PET-MAD-S 1.6 (machine-learned potential) run on Hf4TaSe10 in P-3m1, Cl substituting for Se (site 1 of 5), 1 in 40 (remark: doubtful: it includes the strain energy of another functional's geometry) finished: substitution energy E_sub = -0.65 eV
WC run on Ga₆Mg₂Ba in Immm, La_Ba, 1-in-4 replacement (remark: doubtful: it includes the strain energy of another functional's geometry) finished: substitution energy E_sub = 0.05 eV
BEEF-vdW run on Pd₄SiP in Fddd, Ge_Si, 1-in-4 replacement finished: substitution energy E_sub = 0.46 eV
MACE-MPA-0 (machine-learned potential) run on Ga₂InAg in P4/mmm, Li_Ag, 1-in-8 replacement finished: substitution energy E_sub = -0.59 eV
PBEsol run on Zr₅K₄O₁₂ in P3̄m1, Cs_K (site 2 of 2), 1-in-8 replacement finished: substitution energy E_sub = 0.55 eV
HSE06 run on In₃RhIrTi₃ in P3, Co_Rh, 1-in-6 replacement (remark: doubtful: it includes the strain energy of another functional's geometry) finished: substitution energy E_sub = 1.89 eV
r2SCAN run on ScSe in P6̄m2, I_Se, 1-in-18 replacement finished: substitution energy E_sub = 1.85 eV
N12 run on stannite Cu2ZnSiTe4 in I-42m, Hg substituting for Zn, 1 in 4 (remark: doubtful: it includes the strain energy of another functional's geometry) finished: substitution energy E_sub = 0.48 eV
r2SCAN run on Hg₃CdSTe₃ in Amm2, Zn_Cd, 1-in-4 replacement finished: substitution energy E_sub = 0.22 eV
r2SCAN+rVV10 run on 2H-WS₂ in P6₃/mmc, Si_W, 1-in-8 replacement finished: substitution energy E_sub = 4.28 eV
r2SCAN run on Ti3ZnC2 in P63/mmc, Mg substituting for Ti (3-fold site), 1 in 24 finished: substitution energy E_sub = 2.19 eV
PBEsol run on Mo₅W₂Nb₅ in C2/m, vanadium substitutional on niobium (next to 6 Mo, 6 Nb and 2 W), 1-in-15 replacement finished: substitution energy E_sub = 0.11 eV
r2SCAN+rVV10 run on BaSiP₂O₈ in C2/m, S_O (4-fold site), 1-in-24 replacement finished: substitution energy E_sub = 3.46 eV
r2SCAN+SOC run on Ca3Cu4Ga4 in I-43m, Zn substituting for Cu, 1 in 16 (remark: doubtful: it includes the strain energy of another functional's geometry) finished: substitution energy E_sub = 0.01 eV
r2SCAN run on Al3PAs2 in I-4m2, Ge substituting for Al (next to 2 As and 2 P), 1 in 15 finished: substitution energy E_sub = 2.33 eV
r2SCAN+rVV10 run on Al₈Mo₂Ti in Cm, Cr_Mo (next to 12 Al), 1-in-10 replacement (remark: doubtful: it includes the strain energy of another functional's geometry) finished: substitution energy E_sub = 1.19 eV
HSE06 run on ZnFe₄Ta in F4̄3m, Zr_Ta, 1-in-4 replacement (remark: doubtful) finished: substitution energy E_sub = -0.62 eV
r2SCAN run on chalcopyrite ZnSiAs₂, Sb_Zn, 1-in-16 replacement (remark: doubtful) finished: substitution energy E_sub = 3.61 eV
r2SCAN run on ordered ZnSe₀.₅Te₀.₅ in P3m1, S_Te (site 3 of 4), 1-in-12 replacement finished: substitution energy E_sub = -0.84 eV
PET-OMat-S (machine-learned potential) run on Ga₂Se₂Te in I4₁md, As_Te, 1-in-6 replacement finished: substitution energy E_sub = 1.23 eV
PBEsol run on Pd5In2Ge in Pbam, Si substituting for In, 1 in 8 finished: substitution energy E_sub = -0.17 eV
LDA run on NiAs-type TiS, Zr_Ti, 1-in-18 replacement (remark: doubtful: it includes the strain energy of another functional's geometry) finished: substitution energy E_sub = 0.05 eV
r2SCAN run on Zn₂NiCo in Fm3̄m, Li_Ni, 1-in-8 replacement finished: substitution energy E_sub = 0.13 eV
HSE06 run on InRu₂Ta in P4/mmm, Cd_In, 1-in-8 replacement (remark: doubtful: it includes the strain energy of another functional's geometry) finished: substitution energy E_sub = 0.14 eV
SevenNet-0 (machine-learned potential) run on beta-ZrSi, Pt_Si, 1-in-12 replacement finished: substitution energy E_sub = -0.23 eV
PBEsol run on PdIr₉W₂ in P4/mmm, Ni_Pd, 1-in-4 replacement finished: substitution energy E_sub = -0.09 eV
PBEsol run on Ag2Ga2Se3Te in C2, Ge substituting for Ga, 1 in 8 finished: substitution energy E_sub = 1.36 eV
PBEsol run on Al₃GaN₃P in Cm, Si_Al (site 3 of 6), 1-in-12 replacement finished: substitution energy E_sub = 1.92 eV
PBEsol run on Ni₂Ge in P6₃/mmc, Fe_Ni (11-fold site), 1-in-24 replacement finished: substitution energy E_sub = 0.51 eV
PBEsol run on Al₅GaAs₃Sb₃ in P3m1, Si_As (next to 3 Al and 1 Ga), 1-in-12 replacement finished: substitution energy E_sub = 1.43 eV
HSE06 run on CuAl2-type Cr₂B, Sb_Cr, 1-in-16 replacement finished: substitution energy E_sub = 2.18 eV
PET-OMat-S (machine-learned potential) run on AlNiRh₂ in Fm3̄m, Cu_Ni, 1-in-8 replacement finished: substitution energy E_sub = -0.18 eV